First-principles data

orthorhombic MoNbTe4 [Amm2], -1.6% uniaxial strain along [100] | rev-vdW-DF2 | atomic volume: 26 Å³ per atom
GaAl3N4 [P-43m] | GLLB-SC | hole effective mass mh* harmonically averaged over directions: 0.679 m0
monoclinic AlNbO4 [C2/m], -0.75% uniaxial strain along [010] | HSE06 (remark: doubtful) | CBM effective mass: 1.29 m0
Mn3Al2Ge [Cmmm] | PET-OMat-S (machine-learned potential) | K0: 140 GPa
tetragonal AuPdTi [I4mm], -3% uniaxial strain along [110], other dimensions held | LDA | electronic density of states near the Fermi level (within about 0.2 eV): 0.524 states/eV per atom | average vF: 3.653 10⁵ m/s | E_strained − E_unstrained: 16.82 meV atom⁻¹ | longitudinal stress in uniaxial tension (+) or compression (−): -12.39 GPa
monoclinic CoCu10Ru [Cm], Cm order | HSE06 | theoretical bandgap energy: 0.0 eV
CuPtAl12 [R-3] | MACE-MPA-0 (machine-learned potential) | elastic constant C44: 26.31 GPa | isotropic Poisson ratio (VRH): 0.401 | longitudinal sound velocity vl (polycrystalline): 5.266 km/s | transverse sound velocity vt of the polycrystalline aggregate: 2.143 km/s | Debye temperature (elastic): 288.1 K
orthorhombic BrInO [Pmmn] | HSE06+D3(BJ) | theoretical lowest direct bandgap: 3.632 eV
monoclinic AgAlS4Ti [C2] | PBEsol | E_form: -0.9 eV atom⁻¹
tetragonal CNO2Ti4 [P4/mmm] | r²SCAN | lattice parameter a: 3.021 Å | lattice parameter c: 17.10 Å | calculated density: 5.307 g cm⁻³ | average nearest-neighbor distance: 2.127 Å
orthorhombic MgO3V [Cmcm], +2.4% biaxial strain in the (100) plane, other dimensions held | vdW-DF2 | net magnetization: 0.2 μ_B/atom
tetragonal Ba2NbO4 [I4/mmm] | PBEsol | electronic density of states near the Fermi level (within about 0.2 eV): 0.378 states/eV per atom | G_VRH: 54.37 GPa | VRH-averaged elastic modulus E: 142.2 GPa | elastic constant C11: 231.9 GPa | elastic constant C12: 62.46 GPa | elastic constant C13: 79.85 GPa